DFT results

hexagonal Mg-Ir-Al compound Mg<sub>2</sub>IrAl<sub>3</sub> (#194) by HSE06 (remark: doubtful: it includes the strain energy of another functional's geometry) => energy of formation -0.51 eV per atom
NaAcFeH6 (P3m1), neutral H vacancy (site 2 of 2), 27-atom cell by rSCAN => net spin moment of the cell 1 μB, largest spin moment on one atom 0.566 μB
triclinic indium aluminum antimonide (In<sub>3</sub>AlSb<sub>4</sub>) (#2) by vdW-DF3-opt2 => density of states within about 0.4 eV of the Fermi level 0.578 states/eV per atom
monoclinic NaCdSbS<sub>3</sub> (#15) by HSE06 => computed widest gap near the Fermi level 2.457 eV, computed gap between filled and empty levels 2.457 eV
Lu2Te3 (R-3), (11-20) surface, 14.6 Å film by HISS (remark: doubtful: it includes the strain energy of another functional's geometry) => surface energy 0.57 J/m²
LaSc2Ga4 (Immm), (100) surface, 10.2 Å film by PBEsol => density of states within about 0.2 eV of the Fermi level 0.916 states/eV per atom
tetragonal Sr-Rh-Sn-Bi compound Sr<sub>2</sub>Rh<sub>4</sub>Sn<sub>3</sub>Bi (#115), neutral V<sub>Sn</sub> center (5-fold site), cell size N<sub>atoms</sub> = 30 by PBEsol => density of states within about 0.4 eV of the Fermi level 0.569 states/eV per atom
tetragonal potassium gold iodide (K<sub>5</sub>AuI<sub>4</sub>) (#139), (001) slab, 17.3 Å thick layer by PBEsol => computed smallest direct gap 3.091 eV
orthorhombic silver bismuth oxide (Ag<sub>2</sub>BiO<sub>3</sub>) (#34), Br<sub>O</sub> center (site 1 of 3), 1 in every 12 substituted by r2SCAN => lattice constant a 6.136 Å, lattice constant b 6.346 Å, lattice constant c 10.17 Å, mean distance from the doped site to its 3 nearest neighbours 2.949 Å, change in volume per atom 7.665 %
orthorhombic Cu<sub>2</sub>GeSeTe<sub>2</sub> (#44) by PBEsol => volume 24.5 Å³ per atom
tetragonal La-Sc-Pt-Zn compound LaScPt<sub>2</sub>Zn (#119) by PBEsol => density of states within about 0.2 eV of the Fermi level 0.700 states/eV per atom
CoPdPt2Cu10 (Pm) by OFR2 => density of states within about 0.4 eV of the Fermi level 0.444 states/eV per atom, spin polarisation near the Fermi level -23.52 %, largest spin moment on one atom 1.759 μB
orthorhombic Mg-In-Cu-Ga compound Mg<sub>7</sub>InCu<sub>2</sub>Ga<sub>2</sub> (#24), well-separated dopants by PBEsol (remark: doubtful: the cell, or its vacuum, may be too small for this result) => interaction energy of the pair (negative for attraction) 0.087 eV
Rb4Zn2PbSn (Amm2), neutral Sn vacancy, 32-atom cell by HSE06 (remark: doubtful: the moment doesn't fit the electron count, so bands are partly filled on this k-mesh) => computed gap between filled and empty levels 0.000 eV, net spin moment of the cell 1.25 μB, largest spin moment on one atom 0.045 μB
trigonal barium strontium palladium phosphide (BaSrPd<sub>2</sub>P<sub>2</sub>) (#164), (11-20) slab, 4.1 Å thick layer by mBEEF => density of states within about 0.2 eV of the Fermi level 0.383 states/eV per atom
H2MnP2O7 (C2/c), Cr substituting for Mn, 1 in 4 by PBEsol+DMFT => largest lasting moment of a d shell in the paramagnet 4.873 μB, largest instantaneous moment of a d shell 4.886 μB
monoclinic Y-Pt-Ni compound Y<sub>3</sub>Pt<sub>2</sub>Ni (#11) by r2SCAN => density of states within about 0.4 eV of the Fermi level 0.619 states/eV per atom
tetragonal SrH<sub>4</sub>N<sub>2</sub>(001) slab (#141), 10.9 Å thick layer by optPBE-vdW => surface energy 0.46 J/m²
Ti10Sn7 (P-31m), Hf substituting for Ti (14-fold site), 1 in 20 by optB88-vdW (remark: doubtful: it includes the strain energy of another functional's geometry) => substitution energy -0.04 eV
hexagonal Zr-Rh-Sn compound ZrRhSn (#190) by LDA => density of states within about 0.4 eV of the Fermi level 0.429 states/eV per atom
tetragonal magnesium carbide (MgC<sub>2</sub>) (#136), Ag<sub>Mg</sub> center, 1 in every 16 substituted by DD-r2SCANH => computed gap between filled and empty levels 2.627 eV, net spin moment of the cell 1 μB, largest spin moment on one atom 0.431 μB
Cd4ZnSTe4 (R3m), (11-20) surface, 4.4 Å film by HSE06 => computed smallest direct gap 2.847 eV
triclinic Sr-Pt-Sn compound Sr<sub>3</sub>PtSn<sub>3</sub> (#2), neutral N<sub>i</sub> center, vs. pure elements, 28 atoms/cell by SevenNet-0 (machine-learned potential) => defect formation energy 0.13 eV
tetragonal Zr-Pd-Au compound ZrPd<sub>14</sub>Au (#123), neutral V<sub>Pd</sub> center (site 2 of 5), vs. pure elements, 32 atoms/cell by r2SCAN+SOC (remark: doubtful: it includes the strain energy of another functional's geometry) => defect formation energy 1.02 eV